Calculated properties

Formula  Functional  d$_{min}$(adatom–H) at the lowest-energy adsorption site [angstrom]  Height above the topmost atom of the clean surface at the most stable adsorption site [angstrom]  Bader charge q in the most favorable site [e]  Unsigned Hirshfeld spin moment of the adatom in its ground-state adsorption site [μ_B]
a single Mg adatom on 4H-SiC(0001), with one H on each top Si atom  r2SCAN+rVV10  3.50  3.04  0.04  0.00